Computed values

Compound  Space group  Case  Functional  Remark  Result
amorphous indium gallium oxide with an atomic In:Ga ratio of 2:1  -  O atom (bonded to 3 In and 1 Ga; 2.80 Å from the defect) at an O vacancy holding two H (charge +2; as one H on metal and a hydroxyl; the missing O was bonded to 2 In and 1 Ga; nearest metals Ga at 1.9 Å, In at 2.2 Å, In at 2.2 Å, In at 3.4 Å and In at 3.7 Å)  LAK on r²SCAN geometries  such values missed their lab check; a learned potential made the glass  C_Q(¹⁷O) -2.87 MHz
isolated Cr adatom on the bare TiC(100) surface  -  -  r²SCAN+rVV10  -  distance to the closest C atom at the transition state for the easiest surface hop 2.14 Å; height above the topmost atom of the clean surface at the saddle point of the lowest-barrier hop 1.85 Å; Bader charge at the saddle point of the lowest-barrier hop 0.67 e; absolute Hirshfeld spin moment of the adatom at the saddle point of the easiest hop 4.30 μB
Ge-H bond oxidation by H2O2 in water (SiGe cluster model Ge(GeH3)(SiH3)2-H)  -  microsolvated by 3 additional waters, 1 mol/L etchant, concerted oxidation  r²SCAN-D4/SMD//B3LYP-D4  this method missed its lab check  relative Gibbs energy of the pre-reactive complex (25 °C, separated reactants as zero) 28.1 kJ mol⁻¹; Gibbs free energy of activation from the separated reactants, Ge–O and H–O forming, Ge–H and O–O breaking, H transferred, T = 25 °C 85.2 kJ mol⁻¹; relative free energy of the product complex (PC) at 25 °C, with the sum of the isolated reactants set to zero -327.4 kJ mol⁻¹
bare β-Si3N4 (0001) surface  -  F atom (bonded to C, and to Si of the surface) of intact adsorbed CHF3, adsorbate coverage of 0.67 per nm²  r²SCAN ΔSCF on r²SCAN+rVV10 geometries  not checked against measurements; the surface is metastable, as it has a lower form; at best metastable, as a reacted form is lower  F 1s binding-energy shift excluding final-state relaxation, relative to F bound to C in gaseous CHF3 1.97 eV
the reaction Al(CH3)2* + RuCl4* → Al(CH3)2Cl* + RuCl3* on Al/Ru-terminated RuAl(110)  -  -  harmonic transition-state theory on optB88-vdW//rev-vdW-DF2  the same calculation in rev-vdW-DF2 missed its lab check on barriers  log10 of the forward rate constant in s⁻¹ at 200 °C, per site at unit coverages 6.6; log10 of the forward rate constant in s⁻¹ at 300 °C, per site at unit coverages 7.7; log10 of the forward rate constant in s⁻¹ at 400 °C, per site at unit coverages 8.4; lg(k_rev/s⁻¹) at 300 °C, site-normalised, unit coverages 10.8
reaction Rh(MeCp)(chd)* + O* → Rh(MeCp)* + cyclo[CH(O)CH2CH2CHCHCH]* on Rh(111)  -  chd: 1,3-cyclohexadiene  rev-vdW-DF2  this method missed its lab check; only an estimate, as no saddle converged; further bonds break past the saddle  activation energy relative to the separately adsorbed reactants 1.92 eV
cubic STO  Pm-3m  cerium atom occupying a titanium lattice site  DD-RSH-CAM  this charge state isn't settled  closest cerium–oxygen distance, charge state +2 2.10 Å; off-centre displacement of the Ce atom at charge +2 0.13 Å
HZO  Pc  yttrium atom occupying a zirconium lattice site next to a fluorine atom occupying an oxygen lattice site, polar orthorhombic phase, alternating Hf/Zr (001) layers, charge state 0, O site coordinated by 2 Zr (2.04–2.16 Å) and 1 Hf (2.13 Å)  r²SCAN  -  Bader partial charge q on one oxygen atom lying 4.8 Å from the defect center -1.34 e; Bader partial charge q on one oxygen atom lying 4.9 Å from the defect center -1.33 e
amorphous indium gallium zinc oxide with an atomic ratio of In:Ga:Zn = 3:1:1  -  O atom (bonded to 2 In and 1 Ga; 3.40 Å from the defect) at an O vacancy (charge +2; the missing O was bonded to 3 In; nearest metals In at 2.4 Å, In at 2.5 Å, In at 3.0 Å, Zn at 3.1 Å and In at 3.2 Å)  r²SCAN  not checked against measurements; a learned potential made the glass; without the cell's charged background, about 0.2 eV higher per unit of positive charge; with the core hole its sign may differ  O 1s binding energy shift in the initial-state approximation, relative to the O mean in the pristine film 0.39 eV; change in the atom's initial-state O 1s binding energy on introducing the defect 0.13 eV
reaction between H3PO4 and Ti(OH)3(OTiF2(OH)) forming TiF2(OH)(OP(O)(OH)2) and Ti(OH)4 in aqueous solution  -  1 molar in pure water, molecules treated as undissociated, explicit solvent omitted  r²SCAN-D4/SMD//B3LYP-D4  checked against only a few measurements  reaction free energy at 25 °C 14.8 kJ mol⁻¹
reaction SiH3CH3* → CH3* + SiH3* on Si-terminated tetragonal MoSi2(112) precovered with 3.6 (Cp) per nm²  -  slab area 1.65 × 10⁻¹⁴ cm² per cell  harmonic transition-state theory on rev-vdW-DF2  this method missed its lab check on clean surfaces' barriers; the layer rearranges into a higher form than its reference, and a lower one may exist; the barrier may be too high, as the path starts above the reactants' lowest state; the search may have missed a lower arrangement of the layer  lg(k_rev/s⁻¹) at 300 °C, site-normalised, unit coverages -8.4
hydroxylated (010) face of beta-Ga2O3 bearing 5.8 terminal and 5.8 bridging OH groups per square nanometer  -  surface Ga atom (bonded to 4 O, and to 2 O of the adsorbate; 1.9 Å below the adsorbate-free surface's top heavy atom) beside the adsorbed product of the step OH* + AcOH → OAc* + H2O, adsorbate coverage of 0.73 per nm²  r²SCAN+rVV10  the product may have lower forms  shortest Ga–O bond 1.91 Å; maximum bond distance r_max(Ga–O) 1.99 Å; d_min(Ga_surf–O_ads) 2.04 Å; largest Ga(surface)–O(adsorbate) bond distance 2.09 Å